BeAlCrO4 (space group Pnma) was studied in r2SCAN+U, where its ΔE_f equals -3.0 eV/atom.
Zr2TiPd (space group Cmcm) was studied in r2SCAN, from the Fermi surface, where its mean plasma frequency equals 2.25 eV.
Within r2SCAN+rVV10, NaAcO2 (space group P21/c) is found to have a density ρ of 7.54 g/cm^3, a ΔE vs. competing phases of 10 meV per atom and a cohesive energy of the solid of 5.49 eV/atom.
TlRh5S8 (space group P-1) (temperature: 300) was studied in derived from AMSET without the carriers' screening of phonons (r2SCAN's bands fitted to HSE06's, with spin-orbit coupling), and from the phonons' Boltzmann equation (r2SCAN), where its maximum p-type thermoelectric figure of merit at 600 K (κ_L scaled from 300 K) equals 0.46.
Within HSE, β-GaO(OH) is found to have a theoretical energy gap of 5.2 eV. In the lab, GaO(OH) (α, orthorhombic, Pnma) shows an optical gap of 5.27 eV (direct allowed, sol-gel film on quartz annealed at 300 C, UV-VIS absorption).
ZnAl10O16 (space group R3m) was studied in Boltzmann equation in the hybrid HSE06, where its ratio of coherences' conductivity κ_C to total lattice thermal conductivity at 300 K (Boltzmann equation, HSE06) equals 6.57 %, its max/min LTC anisotropy at 300 K (DFT-HSE06 + BTE) equals 1.01, its lowest principal lattice thermal conductivity (LTC) at 300 K from an HSE06 phonon BTE calculation equals 21.49 W m⁻¹ K⁻¹, its HSE06-BTE average phonon linewidth normalized by frequency at 300 K equals 0.81 % and its HSE06 lattice thermal conductivity κ_lat at 300 K, averaged over x, y and z equals 21.59 W m⁻¹ K⁻¹.
Within r²SCAN, the (221) surface of NaYB8 (space group Cmmm) is found to have an electron work function of 3.5 eV.
TaIr6InB (space group F-43m) was studied in Meep, on r2SCAN, where its dense L/S contrast of the mask equals 95.7 % and its best focus (BF) difference between two pitches on the photomask equals 6.4 nm.
Within r²SCAN, LuBi3O6 (space group Pc) is found to have a B_0 of 79 GPa.
Mg17HgSi9 (space group R3) (temperature: 300, bands: hse06, carriers: holes, doping: 19) was studied in AMSET without the carriers' screening of phonons (r2SCAN's bands fitted to HSE06's, with spin-orbit coupling), where its AMSET thermopower at 300 K for 10¹⁹ cm⁻³ hole doping equals 324 μV/K, its p-type PF_max (AMSET, 300 K) equals 37.0 μW/(cm K²), its maximum p-type power factor along the best axis at 300 K from AMSET equals 37.3 μW/(cm K²), its p-type power factor anisotropy at 300 K (AMSET, best-axis peak over worst-axis value at the same doping) equals 1.0 and its peak p-type ZT at 300 K with an assumed lattice thermal conductivity equals 0.71.
Cd4BeS5 (space group I-4) was studied in r²SCAN, where its average volume per atom equals 23 Å^3/atom.
Within r²SCAN, a (0001)-oriented GdNb3O6 surface (space group P6_322) is found to have a surface energy γ of 1.6 J/m².
Within r²SCAN, a (2 2 -1)-oriented Si5C2N4 surface (space group Cm) (remark: may be polar) is found to have a surface energy γ of 3.0 J/m².
BaCu2GeTe4 (space group P3_121) was studied in r2SCAN+rVV10, where its B_0 equals 39 GPa.
Within r2SCAN+rVV10, Rb2As3 (space group Fmmm) is found to have a frequency of the lowest Γ-point optical mode of 21 cm⁻¹ and an ω_max(Γ) with LO–TO splitting of 287 cm⁻¹.
ScHfOsIr (space group F-43m) was studied in r²SCAN, where its magnetization M equals 0.0 Bohr magnetons per atom.
Mg2Si (space group R-3) was studied in r²SCAN, where its magnetization M equals 0.0 Bohr magnetons per atom.
Within r2SCAN+rVV10, GaAlSe3 (space group Cc) is found to have a B_0 of 37 GPa.
Within HSE06 with spin-orbit coupling, La2Be3B6O15 (space group Cc) is found to have a theoretical energy gap of 7.3 eV.
Within strained cells' stresses (r2SCAN), Ba3Al2Sb4 (space group C2/c) (temperature: 900, bands: hse06, carriers: holes, doping: 19) is found to have a longitudinal elastic constant supplied to AMSET of 54 GPa.
Within r²SCAN, VO2F (space group Cc) is found to have a density ρ of 3.49 g/cm^3, a ΔE vs. competing phases of 52 meV per atom and a cohesive energy of the solid of 5.40 eV/atom.
orthorhombic Mo2C was studied in LDA, where its density ρ equals 9.40 g/cm^3, its ΔE vs. competing phases equals -50 meV per atom and its total density of states (TDOS) at E_F equals 0.53 per eV per atom. Measurements on Mo2C (Pbcn) find a density of 8.9 g/cm³ (α).
Within r2SCAN, from the optical spectrum, Ca4DyO5 (space group R-3m) is found to have a Drude plasma energy ħω_p of 3.04 eV.
RbKFe2Si2O8 (space group P2_1) was studied in r2SCAN+U+rVV10, where its theoretical energy gap equals 3.1 eV.